DFT results

Calculations on the reaction O-AlEt2* + N2H4 → O-AlEt(NHNH2)* + C2H6 (co-reactant's ligand exchange; following O-H* + AlEt3 → O-AlEt2* + C2H6; the grafted Al is bonded to one O and one OH of the surface) on OH-terminated α-cristobalite SiO2(101) with 4.9 OH nm⁻² as single silanols (1.63 nm² cell) with r2SCAN+rVV10 (remark: charges from the smooth valence density) yield an AIM charge of the reacting O atom in the transition structure of -1.50 e, an AIM charge of the reacting Al atom in the transition structure of 2.38 e, an AIM charge of the reacting C atom in the transition structure of -0.56 e and an AIM charge of the reacting N atom in the transition structure of -1.06 e.

Calculations on the reaction OH* + N2H4 → NHNH2* + H2O (surface group's replacement) on hydroxylated α-Al2O3(0001) with 15.3 bridging OH per nm² (1.37 nm² cell) with r2SCAN+rVV10 (remark: charges from the smooth valence density) yield an AIM charge of the reacting O atom in the transition structure of -1.44 e, an AIM charge of the reacting N atom in the transition structure of -1.07 e and an AIM charge of the reacting H atom in the transition structure of 0.59 e.